[r²SCAN molecular dynamics] initially bare amorphous HfO2 surface modified by 7.5 added HBr per nm², recoil ejection of HfBr3 from the surface, centre-of-mass kick of 3.584 eV on HfBr3 along the outward normal, anchored by 2 Hf-Br and 1 Hf-O bonds, Hf lying 1.29 Å under the highest atom, 1.19 nm² cell, 0 K, one trajectory (remark: may be off, as the trajectory didn't conserve energy well; a learned potential made the glass): gain in potential energy (at 41.8 fs) = 0.64 eV, gain in potential energy (at 91.3 fs) = 1.53 eV, gain in potential energy (at 154.3 fs) = 2.00 eV, gain in potential energy (at 235.3 fs) = 2.06 eV, gain in potential energy (at 329.8 fs) = 2.39 eV, gain in potential energy (at 424.3 fs) = 1.84 eV
[harmonic transition-state theory on optB88-vdW//rev-vdW-DF2] dissociation of adsorbed CH3CH2I into adsorbed C2H5 and I on PF3-precovered Mo(110) (3.6 PF3 per nm²), lateral cell area: 1.12 nm² (remark: the same calculation in rev-vdW-DF2 missed its lab check on clean surfaces' barriers; any barrier to entering the layer is left out; further bonds break past the saddle): log10 of the reaction probability per collision from the gas (300 °C, if the layer doesn't block it) = 0.0
[HISS + transition-state theory with r²SCAN prefactors] O vacancy occupied by two H in amorphous In-Ga-Zn oxide with In:Ga:Zn = 10:1:1, averaged across sites (remark: a learned potential made the glass; not checked against measurements; in r2SCAN it would probably ionise first at some sites; a larger cell would probably lower r2SCAN's barrier at most sites): log10 of the lowest-barrier hop's rate per second (charge 0, from two H on metals to one H on metal and a hydroxyl, at 100 °C) = -7.6, log10 of the lowest-barrier hop's rate per second (charge 0, from two H on metals to one H on metal and a hydroxyl, at 250 °C) = -1.6, log10 of the lowest-barrier hop's rate per second (charge 0, from two H on metals to one H on metal and a hydroxyl, at 400 °C) = 1.7
[ωB97X-D3(BJ)] the transition state of the gas-phase ligand exchange Sb(N(CH3)2)3 + BH3 → SbH(N(CH3)2)2 + BH2N(CH3)2, singlet path: B-N distance (forming bond) = 1.50 Å, B-N Mayer bond order (forming bond) = 0.92
[PBEsol] polar orthorhombic (Pca21) HfO2 with In on 6.25% of the cation sites and compensating vacancies on 1.56% of the O sites, (111) film at +2% biaxial strain, one quasi-random Hf30In2O63 cell, uniform polarization reversal through the tetragonal structure (remark: the same calculation in r2SCAN+rVV10 missed its lab check; the tetragonal structure is distorted; real films switch at far lower fields): intrinsic coercive field from the path's steepest slope (forward) = 13.0 MV/cm, intrinsic coercive field from the path's steepest slope (backward) = 14.1 MV/cm
[PBEsol on rescaled r²SCAN geometries] ZrSi2 (space group Cmcm, No. 63), unsupported (010) film with a thickness of 3.96 nm, made, 26 atomic planes, Si termination top and bottom, bulk-truncated d12(Si–Zr) = 2.14 Å, 300 K, I ∥ [100] (remark: not checked against measurements): ballistic conductance per width (Fermi level shifted by -0.2 eV) = 17.2 G₀/nm, ballistic conductance per width (Fermi level shifted by -0.1 eV) = 16.9 G₀/nm, ballistic conductance per width (Fermi level shifted by +0.1 eV) = 18.0 G₀/nm, ballistic conductance per width (Fermi level shifted by +0.2 eV) = 19.7 G₀/nm
[G0W0@ωB97X-D3(BJ)//ωB97X-D3(BJ)] gaseous NiCl2(py), name: dichloro(pyridine)nickel (remark: not checked against measurements): binding energy of occupied level 7 (counted from the highest, with levels of like energy grouped) = 11.0 eV, binding energy of occupied level 8 (counted from the highest, with levels of like energy grouped) = 11.2 eV, binding energy of occupied level 9 (counted from the highest, with levels of like energy grouped) = 11.3 eV, binding energy of occupied level 10 (counted from the highest, with levels of like energy grouped) = 11.3 eV, binding energy of occupied level 11 (counted from the highest, with levels of like energy grouped) = 11.4 eV, binding energy of occupied level 12 (counted from the highest, with levels of like energy grouped) = 11.6 eV
[RPBE//rev-vdW-DF2] the reaction Pt(CH3)2(Cp)* → Pt(CH3)2* + (Cp)* on Si-terminated PtSi(011) (axes b < a < c) (remark: the barrier may be too low, as DFT didn't follow the whole path): activation barrier from the adsorbed reactant = 0.26 eV
[r²SCAN on r²SCAN+rVV10 geometries] clean Ta(110) surface, surface Ta atom (bonded to H and 10 Ta; level with the adsorbate-free surface's top heavy atom; one of 2 alike) beside the adsorbed product of the step NH3 → NH2* + H* (NH3 dissociates at a bond to H), θ = 0.81 nm⁻² (remark: the product may have lower forms): Bader charge of Ta (ground state) = 0.09 e, Bader charge of Ta (with the core hole, counting its charge) = -0.62 e, range of the initial-state Ta 4f7/2 shifts over the like atoms (highest less lowest) = 0.08 eV
[HSE06] O vacancy near the Si(001)/nitrided SiO2 interface, depth 1.1 Å in a-SiO2 from interface 1, site with 2 Si bonds, Fermi level at the Si valence-band maximum, referenced to O2 molecules (remark: one site in one model; not checked against measurements): formation energy (charge +2) = 7.96 eV, formation energy (charge +1) = 7.71 eV, formation energy (charge 0) = 5.33 eV
[PBEsol] polar orthorhombic (Pca21) ZrO2 with Sr on 6.25% of the cation sites and W on 6.25% of the cation sites, zero pressure, single Zr28Sr2W2O64 SQS realization, uniform (no nucleation or domain walls) switching through the tetragonal phase (remark: not checked against measurements; probably an upper bound): switching barrier = 15.7 meV per formula unit
[LDA] (La, Mo) co-doped monoclinic HfO2 (P21/c) with 12.5% La and 6.25% Mo on the cation sites, fully relaxed, single Hf26La4Mo2O64 SQS (remark: the monoclinic phase is strongly distorted): mean static permittivity (at fixed strain) = 24.0, lowest principal static permittivity (at fixed strain) = 18.1, middle principal static permittivity (at fixed strain) = 26.5, highest principal static permittivity (at fixed strain) = 27.5
[RPBE//r²SCAN+rVV10] β-Si3N4(0001) with 6.0 NH2 and 6.0 NH per nm², reaction Ga-N-H* + SiH2I2 → Ga-N-SiH2I* + HI (next cycle's ligand exchange; following N-H* + GaMe3 → N-GaMe2* + CH4 and then N-GaMe2* + NH3 → N-GaMe(NH2)* + CH4 and then N-GaMe(NH2)* + NH3 → N-Ga(NH2)2* + CH4; the grafted Ga is bonded to one N and one NH2 of the surface), 1.50 nm² cell (remark: r2SCAN+rVV10 missed its lab check on barriers; a higher saddle may lie on the way): activation barrier (from the adsorbed state) = 0.87 eV, transition-state energy (relative to the separated reactants) = 0.32 eV, reverse barrier (from an intermediate) = 1.04 eV, overall barrier (largest rise from any state to a later one, desorption included) = 0.96 eV
[r²SCAN+rVV10] vitreous GeSe2, one Xe atom, single-cell bottleneck, center-to-nearest-atom distance 2.17 Å in the pristine glass, closest approach 3.50 Å between Xe and Se (remark: a learned potential made the glass; the top is approximate, as no saddle converged): length of the hop over the barrier = 7.0 Å, largest net move of an atom of the glass in the hop over the barrier = 0.7 Å, barrier of that single hop from its shallower side (at coarser settings) = 0.94 eV, barrier of that single hop from its deeper side (at coarser settings) = 1.24 eV
[HISS] bixbyite In2O3 (space group Ia-3, No. 206), (Ga_{In}–Vac_{In}) defect complex, 6-fold O-coordinated In site (mean distance 2.19 Å) and 6-fold O-coordinated In site (mean distance 2.19 Å), total magnetic moment 1 μB for q = -2 and 0 μB for q = -3, metastable configuration for q = -3 (remark: one charge is never the lowest (negative U)): mass-weighted displacement ΔQ between the charge states (-2/-3) = 3.77 amu^½ Å, largest displacement of an atom between the charge states (-2/-3) = 0.24 Å
[r²SCAN ΔSCF on r²SCAN+rVV10 geometries] clean NiAl(110) slab, C atom (bonded to H and 2 C; one of 4 alike) of adsorbed MgCp2 (with a ligand detached from its metal), θ = 1.08 nm⁻² (remark: its lab check passed, but had no case like this; partly dissociated, with a bond stretched by over 18%): core-level C 1s binding energy (from the Fermi level, calibrated to one measured line) = 283.89 eV
[PBEsol] hydroxylated alpha-Al2O3 (0001) carrying 15.3 × 10¹⁴ bridging OH/cm², band of the bend of OH bonded to two Al (mixed with the Al-O stretch of OH bonded to two Al; the 3rd highest in wavenumber of 3 such; one mode per cell) at the reacting site after the step Ru(chd)(CO)3 → Ru(chd)(CO)2* + CO (chd = 1,3-cyclohexadiene), A_cell = 1.4 nm² (remark: not checked against measurements; the product may have lower forms; less sure, as it couples to atoms that were held): infrared intensity (per cell, field normal to the surface) = 11 km/mol
[CCSD(T)//PBE0-D3(BJ)] the gas-phase reaction NiCl2(OMe2) → NiCl2 + Me2O (remark: the program warned about an electronic state): bond dissociation enthalpy at 298 K = 93.5 kJ/mol
[r²SCAN] W on Ga's site with added H near the interface of amorphous Al2O3 on β-Ga2O3(-201), 7.0 Å into the β-Ga2O3 from interface 1 (remark: one site in one model; the passivant doesn't stay bonded at the defect; not checked against measurements): binding energy (positive if bound) relative to interstitial H 4.3 Å into the β-Ga2O3 (Fermi level at mid-gap of β-Ga2O3) = -0.78 eV
[r²SCAN] La on Si's site near the interface of SiO2 on the polar faces of 4H-SiC, 3.0 Å into the amorphous SiO2 from interface 2, the C face, (000-1), of 4H-SiC against SiO2, at a site bonded to 1 C + 3 O, Fermi level at the VBM of 4H-SiC, against double hcp La and Si (remark: one site in one model; includes a wider rearrangement of the stack; not checked against measurements): formation energy (charge -1) = 2.80 eV
[HSE06-D3(BJ)//r²SCAN+rVV10] Ge(111) with a full layer of Br, one on each top Ge atom, etch step (*Ge)3GeBr + HF(g) → (*Ge)3GeF + HBr(g) (HF replacing Br), A = 1.25 nm² per surface cell (remark: r2SCAN+rVV10 missed its lab check on barriers; a higher saddle may lie on the way): activation barrier (from the adsorbed state) = 1.66 eV, transition-state energy (relative to the separated reactants) = 1.49 eV, reverse barrier (from the adsorbed products) = 1.09 eV
[HSE06 ΔSCF on r²SCAN+rVV10 geometries] hydroxylated wz-ZnO(0001) (5.6 μ-OH nm⁻²), Al atom (in AlCl2; bonded to 2 Cl, and to 2 O of the surface) of reacted AlCl3 (split into AlCl2 (on O and Zn) and Cl (on Zn)), θ = 0.92 nm⁻² (remark: its lab check passed, but had no case like this; the slab has an unscreened polarization field; the slab's own field lowers the top's lines by roughly 0.2 eV against the substrate's; its calibration, in a metal, may not carry over; other products may be lower): core-level Al 2p3/2 binding energy (from the vacuum level of the adsorbate-free surface, calibrated to one measured line) = 77.85 eV
[r²SCAN] 4H-SiC, (Ti_{Si}–C_{i}) defect complex, energetically preferred configuration in each charge state (remark: not checked against measurements): lowest principal value of the elastic dipole (positive if it expands the crystal) (charge +2, Fermi level at the valence band top) = 0.3 eV, middle principal value of the elastic dipole (positive if it expands the crystal) (charge +2, Fermi level at the valence band top) = 27.9 eV, highest principal value of the elastic dipole (positive if it expands the crystal) (charge +2, Fermi level at the valence band top) = 35.2 eV
[HSE06 ΔSCF on r²SCAN geometries] monoclinic ZrO2, (Sc_{Zr}–Ti_{Zr}) defect complex, charge -1, atom: Ti with 7 O at 1.83 to 2.37 Å, part of the defect (remark: such values missed their lab check, which had only other elements): core-level Ti 2p binding-energy shift (relative to Ti on Zr's site at charge 0) = -0.30 eV
[HSE06] wurtzite AlN (space group P63mc), Hf on Al's site next to a vacancy of N, net spin 1 μB at charge +1 and 2 μB at charge 0: transition level above valence band (+1/0) = 3.35 eV, transition level below conduction band (+1/0) = 2.25 eV
[r²SCAN-D4/SMD//B3LYP-D4] B-O bond cleavage in BF2-OSi(OH)3 (a borosilicate glass cluster model) by F⁻ in aqueous solution, explicit solvation by 3 further H2O, 1 mol dm⁻³ etchant, by an associative mechanism (remark: this method missed its lab check): Gibbs energy of the intermediate relative to the separated reactants (adduct, 25 °C) = -56.2 kJ/mol
[r²SCAN on r²SCAN+rVV10 geometries] bare β-Ga2O3(010), Hf atom (bonded to 3 N and C, and to 2 O of the surface) of intact adsorbed HfCp(NMe2)3, coverage 0.73 per nm² (remark: the surface is metastable, as it has a lower form; partly dissociated, with a bond stretched by over 18%; a bond of the surface opens): Bader charge of Hf (ground state) = 2.48 e, Bader charge of Hf (with the core hole, counting its charge) = 2.44 e, adsorbate's gain of Bader electrons with the core hole (which overstates the charge transfer) = 0.39
[transition-state theory on PBEsol with r²SCAN+rVV10's prefactor] a single Au adatom on Pt(100) (remark: the same calculation in r2SCAN+rVV10 missed its lab check on barriers): rate per path of hopping in the easiest direction (25 °C) = 1.0 s⁻¹, rate per path of hopping in the easiest direction (100 °C) = 300 s⁻¹, rate per path of hopping in the easiest direction (250 °C) = 200000 s⁻¹, rate per path of hopping in the easiest direction (400 °C) = 7.1e+06 s⁻¹
[PBEsol at r²SCAN's lattice] cubic Y2O3 (space group Ia-3, No. 206), (Si_{Y}–O_{i}) defect complex, charge -1, C1 symmetry, local vibrational mode: the 3rd highest of 5 found about its light atoms, mainly a stretch of O-Si (remark: its lab check passed, but had no case like this): harmonic wavenumber = 844 cm-1
[r²SCAN molecular dynamics] H-capped Si(111) (one H per top Si) after extra H uptake of 5.2 per nm², recoil ejection of H from the surface, topmost H, bonded to 1 surface Si atom, initial velocity along the outward normal, 1.15 nm² supercell, T = 0 K (remark: this method missed its lab check on differences between elements' cohesive energies): threshold recoil energy = 4.18 eV, ratio of the threshold recoil energy to the frozen-atom removal energy = 1.09
[detailed balance with unit sticking on r²SCAN+rVV10//rev-vdW-DF2] CH4 on the (100) surface of rhodium (remark: the same calculation in rev-vdW-DF2 missed its lab check on binding energies): log10 of the desorption rate constant in s⁻¹ (200 °C) = 10.3, log10 of the desorption rate constant in s⁻¹ (300 °C) = 10.5, log10 of the desorption rate constant in s⁻¹ (400 °C) = 10.7
[r²SCAN-D4/SMD//B3LYP-D4 with no outer waters] aqueous conversion of [Co(C6H5N3)2(H2O)4]²⁺ (octahedral, quartet, ligand bound by 2 ring N, protonated at ring N ×2) to [Co(C6H5N3)2(H2O)3]²⁺ (trigonal bipyramidal, quartet, ligand bound by 2 ring N, protonated at ring N ×2), balanced by liquid water; ligand, in any protonation state: benzotriazole (remark: not checked against measurements): standard Gibbs energy change at 25 °C = 22.2 kJ/mol